Simulation summary

We ran r2SCAN meta-GGA on tetragonal AuGaS$_2$ (space group #84) (in the AuAlS$_2$ lattice) and found that its theoretical lowest direct bandgap is 3.383 eV.

When rhombohedral Zn$_2$Mg$_2$SeTe$_3$ (space group #160) (-1% [11$\bar{2}$0] uniaxial strain) is calculated with HSE06 hybrid DFT, the theoretical lowest direct bandgap is 2.377 eV, the energy difference ΔE with respect to the unstrained lattice is 0.507 meV atom⁻¹ and the σ$_{uniaxial}$ (tensile > 0) is -0.553 GPa.

When rhombohedral In$_2$Ga$_5$P$_3$Sb$_4$ (space group #160) is calculated with HISS, the theoretical lowest direct bandgap is 0.292 eV.

We ran TASK on monoclinic AuAlS$_2$ (space group #15) ((001)-plane biaxial strain: +1.5%, cell clamped out of plane) and found that its theoretical lowest direct bandgap is 2.333 eV.

We ran HSE06 hybrid DFT on GaAl2BP4 (space group Pmm2) (at 1.5 GPa) and found that its theoretical lowest direct bandgap is 1.638 eV.

When monoclinic Sc$_2$InAlN$_4$ (space group #6) (+2% [010] uniaxial strain) is calculated with HSE06 hybrid DFT, the theoretical lowest direct bandgap is 3.223 eV.

We ran DFT-LDA on trigonal Hf$_2$Ru$_3$Sn (space group #164) and found that its theoretical lowest direct bandgap is 0.218 eV.

When CsPbCO3F (space group P-6m2) is calculated with vdW-DF2, the theoretical lowest direct bandgap is 3.449 eV.

When orthorhombic AgSbSe$_2$ (silver antimony diselenide) (space group #62) (in the AgSbS$_2$ lattice) is calculated with BLYP, the theoretical lowest direct bandgap is 1.175 eV.

We ran DFT-LDA on tetragonal SrS$_2$ (strontium disulfide) (space group #140) and found that its theoretical lowest direct bandgap is 1.723 eV.

We ran HSE06 hybrid DFT on rhombohedral Pb$_3$SnO$_6$ (space group #148) and found that its theoretical lowest direct bandgap is 2.451 eV.

We ran TASK on tetragonal Tl$_2$ZrBr$_5$I (space group #107) (in the Cs$_2$ZrBr$_5$I lattice) and found that its theoretical lowest direct bandgap is 3.120 eV.

We ran r2SCAN meta-GGA on LuScCu2O4 (space group P-3m1) and found that its theoretical lowest direct bandgap is 2.720 eV.

As measured, Ga2S3 (Cc) has a band gap of 2.8 eV. We ran evGW@r²SCAN on Ga2S3 (space group R-3c) and found that its theoretical lowest direct bandgap is 2.012 eV.

When tetragonal Ba$_4$PBiO (space group #107) is calculated with RS-DDH, the theoretical lowest direct bandgap is 1.183 eV.

We ran HLE17 on Sn3GeO8 (space group Pmmm) and found that its theoretical lowest direct bandgap is 1.300 eV.

When tetragonal Li$_2$Mg$_2$SbAs (space group #99) is calculated with DD-r²SCANH, the theoretical lowest direct bandgap is 1.683 eV.

We ran HSE06 hybrid DFT on In3AlP2As2 (space group P3m1) (-1.5% uniaxial strain along [1-100]) and found that its theoretical lowest direct bandgap is 1.072 eV, its energy difference ΔE with respect to the unstrained lattice is 1.687 meV atom⁻¹ and its σ$_{uniaxial}$ (tensile > 0) is -1.397 GPa.

When In0.25Ga0.75Sb (alloy, F-43m) is measured, the band gap is 0.5 eV (polycrystal, 300 K, electrical and optical). We ran r²SCAN0 on orthorhombic ordered In$_{0.25}$Ga$_{0.75}$Sb (space group #38) and found that its theoretical lowest direct bandgap is 1.170 eV.

When monoclinic HfZrPtSe$_6$ (space group #8) is calculated with HSE06 hybrid DFT, the theoretical lowest direct bandgap is 1.292 eV.

When tetragonal Lu$_2$GaAl$_2$N$_5$ (space group #119) is calculated with HSE06 hybrid DFT, the theoretical lowest direct bandgap is 2.953 eV.

We ran evGW0@r²SCAN on rhombohedral ZnSiS$_3$ (space group #148) and found that its theoretical lowest direct bandgap is 3.188 eV.

We ran HSE06 hybrid DFT on BaO3 (space group Aea2) (at 10 GPa) and found that its theoretical lowest direct bandgap is 5.096 eV.

When cubic MgSiF$_6$ (magnesium fluosilicate) (space group #225) is calculated with HSE06 hybrid DFT, the theoretical lowest direct bandgap is 9.906 eV.